Simulation summary

* Mo(110) (clean surface), reaction Mo(PhEt)2 → C16H19Mo* + H* (by C-H scission; Mo(PhEt)2 = bis(ethylbenzene)molybdenum) at a full inhibitor layer of bis(dimethylamino)dimethylsilane (bound by SiMe2(NMe2)2 → SiC6H17N2* + ½ H2; 2.0 per nm²), 1.54 nm² surface unit cell, gas-phase pressure of 10 Pa: transition-state theory on r2SCAN+rVV10 (remark: not checked against measurements; a structure isn't fully relaxed; the inhibitors move aside, over an unknown barrier; with estimated vibrations) log10 of the reactive sticking probability at 250 °C -9.4